TiMo2TaSe8 (space group Pmm2), Sb substituting for Mo (site 2 of 2), 1 in 8 | optB88-vdW (remark: doubtful: it includes the strain energy of another functional's geometry) | energy of substitution 2.80 eV
Sn3Sb2Se6 (space group P-31m), copper-on-tin substitution (Cu_Sn) (site 2 of 2), 1 in 9 | DFT (r2SCAN) | energy of substitution 0.58 eV
Ti3Sn (space group Pm-3m), Au substituting for Sn, 1 in 8 | hybrid DFT (HSE06) | energy of substitution 0.38 eV
MAX-phase GaTi2C, boron-on-carbon substitution (B_C), 1 in 8 | DFT (r2SCAN) | energy of substitution 1.59 eV
RbKNaSb (space group P-3m1), As substituting for Sb, 1 in 8 | DFT-PBEsol | energy of substitution 0.37 eV
Nb3B2 (space group P4/mbm), N substituting for B, 1 in 12 | SCAN+rVV10 (remark: doubtful: it includes the strain energy of another functional's geometry) | energy of substitution 0.77 eV
InLa2SrN (space group P2/m), iron-on-indium substitution (Fe_In), 1 in 6 | MACE-MPA-0 (machine-learned potential) | energy of substitution 3.00 eV
Al2Ga3P3Sb2 (space group R3m), silicon-on-antimony substitution (Si_Sb) (next to 4 Ga), 1 in 8 | PET-OMat-S (machine-learned potential) | energy of substitution 0.26 eV
Pt3TaS4Se4 (space group P3m1), iodine-on-sulfur substitution (I_S) (site 4 of 4), 1 in 12 | r2SCAN+D3(BJ) | energy of substitution 0.57 eV
Zn4CdO5 (space group I-4m2), gallium-on-cadmium substitution (Ga_Cd), 1 in 5 | MACE-MPA-0 (machine-learned potential) | energy of substitution -1.66 eV
Mo2TaTi (space group P4/mmm), vanadium-on-tantalum substitution, 1 in 8 | hybrid DFT (HSE06) | energy of substitution 0.15 eV
MoZrS4 (space group P-3m1), bromine-on-sulfur substitution (Br_S) (site 4 of 4), 1 in 32 | rVV10 | energy of substitution 0.68 eV
AuIr2Sc4 (space group R-3m), zinc-on-gold substitution (Zn_Au), 1 in 4 | DFT-PBEsol | energy of substitution 0.90 eV
In5Rh (space group I4/mcm), magnesium-on-indium substitution (Mg_In) (10-fold site), 1 in 20 | DFT-PBEsol | energy of substitution -0.36 eV
magnesium peroxide (space group Pa-3), iridium-on-magnesium substitution (Ir_Mg), 1 in 8 | hybrid DFT (HSE06) (remark: doubtful: it includes the strain energy of another functional's geometry) | energy of substitution 7.63 eV
Zn3Cd3SeTe5 (space group P1), silver-on-cadmium substitution (Ag_Cd) (site 2 of 3), 1 in 6 | DFT-PBEsol | energy of substitution 1.08 eV
Co4CaP2 (space group P42/mnm), zirconium-on-calcium substitution (Zr_Ca), 1 in 4 | DFT-PBEsol | energy of substitution -1.11 eV
CdPbNa2Cl6 (space group R3), magnesium-on-sodium substitution (Mg_Na) (site 1 of 2), 1 in 8 | PET-MAD-S 1.6 (machine-learned potential) | energy of substitution 0.04 eV
Hg3CdTe4 (space group P-4m2), indium-on-mercury substitution (In_Hg) (site 2 of 2), 1 in 12 | hybrid DFT (HSE06) (remark: doubtful: it includes the strain energy of another functional's geometry) | energy of substitution 0.21 eV
Zn5CdS4Te2 (space group P3m1), arsenic-on-sulfur substitution (As_S) (site 4 of 4), 1 in 16 | AM05 (remark: doubtful: it includes the strain energy of another functional's geometry) | energy of substitution 2.27 eV
AlTi3C (space group R-3m), molybdenum-on-aluminum substitution (Mo_Al), 1 in 7 | DFT (r2SCAN) | energy of substitution 1.56 eV
InSbSe3, mercury-on-indium substitution (Hg_In) in a sheet, 1 in 4 | hybrid DFT (HSE06) (remark: doubtful: it includes the strain energy of another functional's geometry) | energy of substitution 1.43 eV
Pb4SeTe3 (space group P-1), indium-on-lead substitution (In_Pb) (next to 1 Se and 5 Te), 1 in 16 | DFT (r2SCAN) | energy of substitution 0.57 eV
hafnium titanate (space group Pnc2), scandium-on-titanium substitution (Sc_Ti), 1 in 4 | PET-OMat-S (machine-learned potential) | energy of substitution 1.04 eV